Calculated properties

1. trigonal Sr$_{2}$Mg$_{7}$As$_{6}$ (space group P-3m1): r²SCAN+rVV10 magnetization M 0.00 μB per atom